Simulation summary

When CuMgSe2 (R3m) (+2% uniaxial strain along [0001]) is calculated with DFT (PBEsol), the average transverse strain is -0.726 %.

When rhombohedral Al2In5P2As5 (R3m) ([0001] axis strained uniaxially by +2%) is calculated with DFT (PBEsol), the average transverse strain is -0.437 %.

We ran DFT (PBEsol) on HfTa5C6 (P-3m1) (+2.4% uniaxial strain along [0001]) and found that its average transverse strain is -0.604 %.

When rhombohedral AlGa5N6 (R3) ([0001] axis strained uniaxially by +1.6%) is calculated with DFT (PBE), the average transverse strain is -0.272 %.

We ran DFT (PBE) on trigonal LuY2LaO6 (P3m1) ([0001] axis strained uniaxially by +3%) and found that its average transverse strain is -0.725 %.

When orthorhombic Ti2CaBaO6 (Imm2) ([100] axis strained uniaxially by -2%) is calculated with DFT (PBE), the average transverse strain is 0.270 %.

We ran PBE+D3(BJ) on VPt3Se8 (P-3m1) (+2% uniaxial strain along [1-100]) and found that its average transverse strain is -0.708 %.

We ran DFT (PBEsol) on tetragonal Bi2SnSr (I4/mmm) ([110] axis strained uniaxially by -1.6%) and found that its average transverse strain is 0.522 %.

When trigonal Ga4SeS3 (P3m1) ([1-100] axis strained uniaxially by +1.2%) is calculated with PBE+D3(BJ), the average transverse strain is -0.272 %.

We ran DFT (PBEsol) on trigonal Zn8S7Te (P3m1) ([11-20] axis strained uniaxially by +1.2%) and found that its average transverse strain is -0.349 %.

We ran r2SCAN meta-GGA on MnO2 (P42nm) (-0.5% uniaxial strain along [110]) and found that its average transverse strain is 0.079 %.

When 2H-aluminum nitride ([11-20] axis strained uniaxially by -0.75%) is calculated with DFT (PBEsol), the average transverse strain is 0.189 %.